SrCaNi2H6 in Fm-3m was studied in r²SCAN, where its average volume per atom equals 9 A^3/atom.
Within r²SCAN+rVV10, HfSnCl6 in R-3 is found to have an E_f of -1.8 eV atom⁻¹.
In1 N6 Pa3 in Cmc2₁ was studied in G0W0 with the Bethe-Salpeter equation (from r²SCAN), where its G0W0-BSE energy of the first direct exciton equals 2.85 eV and its calculated E_b of the optical-gap exciton equals 0.16 eV.
Within r²SCAN+rVV10, Cd3In in R-3m is found to have a spin polarization P of the electric current (P < 0 for minority spin) of 0.00 %, a √⟨v_F²⟩ of 14.03 10⁵ m/s, an ω_p,min over all directions of 7.32 eV, a ρλ product of 10.0 10⁻¹⁶ Ω m², a (ρλ)_min (best transport axis) of 9.0 10⁻¹⁶ Ω m² and a ρ × λ (worst-case axis) of 12.8 10⁻¹⁶ Ω m².
Within r²SCAN, tantalum oxytribromide in P2₁/m is found to have a compression modulus of 12 GPa.
ordered GaSe₀.₅S₀.₅ in P2/m was studied in r²SCAN+rVV10, where its E_f equals -0.7 eV atom⁻¹.
Cs4TlPb2BiO6 in P21 was studied in HSE, where its calculated band gap equals 2.4 eV.
thallium(I) oxide in P3̄m1 (carriers: holes) was studied in PBEsol, with HSE06's band energies, where its acoustic-phonon share of the inverse hole mobility 1/μ_h (nearest 5%) equals 20 % and its hole density-of-states effective mass (HSE06 bands) equals 1.87 m0.
the (130) Mg1 Se3 Th1 surface in Cmcm was studied in r²SCAN, where its VBM depth below vacuum equals 4.7 eV.
C6 Na2 Ni1 in P4/mmm was studied in HSE, where its calculated band gap equals 3.0 eV.
Within evGW0, Au1 Ga1 O2 in R3̄m is found to have a calculated band gap of 1.3 eV.
Within r²SCAN, the (103) Ca1 Ir2 P2 surface in I4/mmm is found to have an E_surf of 0.6 J/m².